First-principles data

NiFeS4 in P21/c was studied in r²SCAN, where its closest S–S contact distance equals 2.09 Å, its shortest Fe–S bond length equals 2.27 Å and its shortest Ni–S bond length equals 2.36 Å.